[r2SCAN+U] Pd2CuO3 (Cccm): density ρ = 7.55 g/cm^3, E_compound − E_competing phases = 0 meV/atom
[r2SCAN, from the Fermi surface] Au5Si3 (C2/m): mean plasma frequency = 3.52 eV
[r2SCAN] AlZnBS4 (I-4): shear modulus of elasticity = 36 GPa, modulus of elasticity in tension = 93 GPa
[r2SCAN+U] MoNaO2 (R-3m): net magnetic moment μ = 0.00 μB per atom
[r2SCAN+U] Ti3Cu4O8 (R-3m): high-frequency dielectric constant = 6.84, frequency of the lowest Γ-point optical mode = -115 cm-1, highest zone-centre vibrational frequency including the LO shift = 760 cm-1
[DD-r2SCANH with spin-orbit coupling] Mg3Zn(O2)4 (R-3): difference between the lowest direct and fundamental band gaps (E_dir − Eg) in DD-r2SCANH = 0.09 eV
[r2SCAN] Ta9B8 (I-4m2): volume per atom = 11.7 Å³/atom
[r2SCAN+rVV10 with the gap of HSE06, with independent particles] SiSe (Cmc21): imaginary refractive index k of the film at 365 nm = 0.35, optical constant n of the film at a wavelength of 365 nm = 3.02
[r2SCAN+rVV10] Cs2TeSeS (Cc): shear modulus of elasticity = 10 GPa, modulus of elasticity in tension = 24 GPa
[AMSET without the carriers' screening of phonons (r2SCAN's bands fitted to HSE06's, with spin-orbit coupling)] stannite HgCu2SiTe4 (I-42m): hole mobility at 300 K (AMSET) = 161 cm²/(V s), (S²σ)_max for hole doping (AMSET, T = 300 K) = 15.0 μW/(cm K²), Seebeck coefficient calculated with AMSET at 300 K and a hole concentration of 10¹⁹ cm⁻³ = 254 uV/K, peak p-type ZT at 300 K with an assumed lattice thermal conductivity = 0.35, AMSET hole mobility along the second-best axis at 300 K = 152 cm²/(V s), hole POP scattering rate at 300 K (undoped crystal) = 25.6 per ps
[r2SCAN] beta-CuCl: maximum electromechanical coupling coefficient k_t² = 5.3 %, piezoelectric charge coefficient d33 along the direction of its maximum = 16.7 pC/N, largest e33 over all crystal orientations = 0.53 C m⁻², maximum effective transverse piezoelectric coefficient e31,f = 0.56 C m⁻², maximum longitudinal piezoelectric voltage coefficient = 230.0 mV m/N, highest thin-film figure of merit for energy harvesting (e31,f²/ε) = 5.0 GPa
[r2SCAN] Be4PtPd (F222): density ρ = 9.03 g/cm^3, E_compound − E_competing phases = 27 meV/atom, cohesive energy (E_coh) = 4.70 eV/atom, total density of states (TDOS) at EF = 0.17 per eV per atom